Computed values

InB₄PSbAs₃ (space group P1, No. 1)
functional: RS-DDH+SOC
calculated band-gap energy: 1.24 eV

Be₂Cd₃S₄Se (space group R3m, No. 160)
functional: HSE06
calculated band-gap energy: 1.74 eV

Zn₂PbCs₂S₄ (space group C2/m, No. 12)
functional: r2SCAN
cell parameter a: 15.96 angstrom
b-axis length: 4.097 angstrom
unit-cell edge length c: 8.165 angstrom
mass per unit volume: 4.843 g/cm^3
mean NN distance: 2.659 angstrom
lattice parameter β (conventional cell): 109.9 degrees

MgCd₂S₂Te (space group Imm2, No. 44)
functional: LDA
wavenumber of the lowest-lying optical phonon at the Brillouin zone centre (negative if imaginary): 45.76 cm^-1

Ti3Zn2Al (space group Cmmm)
functional: LDA
DOS near E_F (about ±0.2 eV): 1.001 states/eV per atom

ordered In₀.₇₅Al₀.₂₅P₀.₇₅As₀.₂₅ (space group Amm2, No. 38), -1.2% equibiaxial strain in (010)
functional: r2SCAN+D3(BJ)-ATM
wavenumber of the lowest-lying optical phonon at the Brillouin zone centre (negative if imaginary): 51.47 cm^-1
orientationally averaged electronic relative permittivity ε_r,∞: 9.159
orientationally averaged refractive index in the long-wavelength limit: 3.026

NaGaVO4 (space group I-4)
functional: LDA
remark: doubtful: it includes the strain energy of another functional's geometry
E_f: -2.24 eV atom⁻¹

Ta3TeS (space group Cmcm)
functional: r2SCAN+D3(BJ)
mass per unit volume: 11.32 g/cm^3
mean NN distance: 2.618 angstrom
cell parameter a: 4.737 angstrom
b-axis length: 18.28 angstrom
unit-cell edge length c: 4.763 angstrom
mean nearest-neighbour (NN) distance of tellurium for a coordination number of 5: 2.935 angstrom

SrCO3 (space group C2/m)
functional: SevenNet-0 (machine-learned potential)
E_f: -2.31 eV atom⁻¹
experimental value: SrCO3 (Pnma): formation enthalpy -1218.4 kJ/mol, or -2.5255 eV/atom (298 K)

Ta2AsP (space group Imm2)
functional: HSE06
DOS near E_F (about ±0.2 eV): 0.083 states/eV per atom

In₂ZnSiN₄ (space group I4̄2m, No. 121)
functional: r2SCAN
remark: without LO-TO splitting
ω_max(Γ): 782 cm^-1

InKCs₂Br₃Cl (space group Pm, No. 6)
functional: PET-OMAD-S (machine-learned potential)
average volume per atom: 39.0 Å3/atom